Computed values

MgCu2SiS2Se2 (C2), neutral Si-on-Mg antisite, 32-atom cell, from the pure elements by WC (remark: doubtful: it includes the strain energy of another functional's geometry) => formation energy 3.56 eV
Sc₂GeSe₄ (R3m), neutral Se vacancy (site 4 of 4), 28-site supercell, all Δμ = 0 relative to the elemental phases by optB86b-vdW (remark: doubtful: it includes the strain energy of another functional's geometry) => formation energy 3.67 eV
Mo₆NbTi (Amm2), neutral Mo vacancy (site 4 of 4), 32-site supercell, all Δμ = 0 relative to the elemental phases by DFT-LDA (remark: doubtful: it includes the strain energy of another functional's geometry) => formation energy 3.69 eV
LaMgNO (Pmc2₁), neutral N vacancy, 32-site supercell, all Δμ = 0 relative to the elemental phases by vdW-DF2 (remark: doubtful: it includes the strain energy of another functional's geometry) => formation energy 3.01 eV
Ga₃Fe₅ (Cmmm), neutral interstitial H, 32-atom supercell, Fe-rich conditions by GGA-PBEsol => formation energy 0.10 eV
Ti₂CoSi₂ (P4/mbm), neutral Si vacancy, 30-site supercell, all Δμ = 0 relative to the elemental phases by MACE-MPA-0 (machine-learned potential) => formation energy 3.04 eV
Ru₂YGeP (I4mm), neutral Y vacancy, 25-site supercell, all Δμ = 0 relative to the elemental phases by HSE (remark: doubtful: it includes the strain energy of another functional's geometry) => formation energy 4.78 eV
TiZrGeSi₃ (C222₁), neutral Zr vacancy, 36-site supercell, all Δμ = 0 relative to the elemental phases by PET-OMAD-S (machine-learned potential) => formation energy 3.74 eV
Bi₃Te₂Se (P3̄m1), neutral Se vacancy, 36-site supercell, all Δμ = 0 relative to the elemental phases by r2SCAN+rVV10 => formation energy 2.28 eV
CuSr₂Ba₂ (P4/mmm), neutral interstitial Cu, 30-site supercell, all Δμ = 0 relative to the elemental phases by vdW-DF3-opt1 (remark: doubtful: it includes the strain energy of another functional's geometry) => formation energy 0.07 eV
InLiP₂O₇ (P2₁), neutral interstitial Li, 44-site supercell, all Δμ = 0 relative to the elemental phases by HSE => formation energy -0.39 eV
Ta2W3Mo2 (C2/m), neutral Ta-on-W antisite (14-fold site), 28-atom cell, from the pure elements by HSE (remark: doubtful: it includes the strain energy of another functional's geometry) => formation energy -0.21 eV